DFT results

With PBEsol, we obtain for Ti2NbCN2 (I4mm, No. 107) a density of 6.369 g/cm³, a mean distance to the nearest neighbour of 2.101 Å, a lattice constant a of 3.037 Å, a lattice constant c of 12.93 Å and a mean distance from the Ti site to its 6 nearest neighbours of 2.147 Å.
With PBEsol, we obtain for hexagonal Rb3Sb a density of 3.295 g/cm³, a mean distance to the nearest neighbour of 3.663 Å, a lattice constant a of 6.288 Å, a lattice constant c of 11.13 Å and a mean distance from the Rb site to its first shell of neighbours of 3.989 Å. Measurements on it find a = 6.29, c = 11.17 Å (Na3As type). Measurements on Rb3Sb (cubic) find a density of 3.64 g/cm³ (X-ray density).
With PBEsol, we obtain for V (Im-3m) (+1% biaxial strain in the (001) plane) a density of 6.473 g/cm³, a mean distance to the nearest neighbour of 2.570 Å, a shortest distance from V to its first shell of neighbours of 2.570 Å, a longest distance from V to its first shell of neighbours of 2.570 Å and a strain normal to the (001) plane of -1.127 %. When unstrained V (bcc, Im-3m) is measured, the density is 6.07 g/cm³ (293 K).
Calculations on GaAlSb2 (P-4m2, No. 115) with PBEsol yield a density of 4.877 g/cm³, a mean distance to the nearest neighbour of 2.657 Å, a lattice constant a of 4.346 Å, a lattice constant c of 6.133 Å and a mean distance from the Sb site to its 4 nearest neighbours of 2.660 Å.
Calculations on half-Heusler TiCoSb (F-43m) (+1.2% biaxial strain in the (001) plane) with PBEsol yield a density of 7.586 g/cm³, a mean distance to the nearest neighbour of 2.533 Å, a shortest distance from Sb to its first shell of neighbours of 2.533 Å, a longest distance from Sb to its first shell of neighbours of 2.533 Å and a strain normal to the (001) plane of -0.744 %.
With PBEsol, we obtain for Al4Sb3As (P-43m) a density of 4.117 g/cm³, a mean distance to the nearest neighbour of 2.567 Å, a lattice constant a of 6.047 Å, a mean distance from As to its 4 nearest neighbours of 2.514 Å and a mean distance from Sb to its 4 nearest neighbours of 2.655 Å.
Calculations on ZrMo2 Laves phase with PBEsol yield a density of 8.800 g/cm³, a mean distance to the nearest neighbour of 2.816 Å, a lattice constant a of 7.532 Å and a mean distance from the Mo site to its 6 nearest neighbours of 2.663 Å. In experiments on it, the density is 8605 kg/m³ (C15 Laves, polycrystal, theoretical density from lattice constant, XRD) and a = 7.6 Å (C15).
Calculations on Ru4TiAl3 (Im-3m, No. 229) with r2SCAN yield a density of 8.163 g/cm³, a mean distance to the nearest neighbour of 2.602 Å, a lattice constant a of 6.008 Å, a mean distance from Al to its 8 nearest neighbours of 2.602 Å and a mean distance from Ti to its 8 nearest neighbours of 2.602 Å.
With PBEsol, we obtain for HfSiC2 (P3m1) a density of 7.387 g/cm³, a mean distance to the nearest neighbour of 1.945 Å, a lattice constant a of 3.356 Å, a lattice constant c of 5.313 Å and a mean distance from the Hf site to its 4 nearest neighbours of 2.110 Å.
Calculations on Ba2ClF3 (Pn-3m, No. 224) with PBEsol yield a density of 4.422 g/cm³, a mean distance to the nearest neighbour of 2.818 Å, a lattice constant a of 6.509 Å, a mean distance from F to its 4 nearest neighbours of 2.818 Å and a mean distance from Cl to its 4 nearest neighbours of 2.818 Å.
Calculations on Nb2MoRu (P4/mmm, No. 123) with PBEsol yield a density of 10.01 g/cm³, a mean distance to the nearest neighbour of 2.738 Å, a lattice constant a of 3.169 Å, a lattice constant c of 6.327 Å and a mean distance from the Nb site to its 14 nearest neighbours of 2.924 Å.
Calculations on ZrSc3Ru4 (Im-3m) with PBEsol yield a density of 8.142 g/cm³, a mean distance to the nearest neighbour of 2.754 Å, a lattice constant a of 6.359 Å, a mean distance from Zr to its 8 nearest neighbours of 2.754 Å and a mean distance from Sc to its 8 nearest neighbours of 2.754 Å.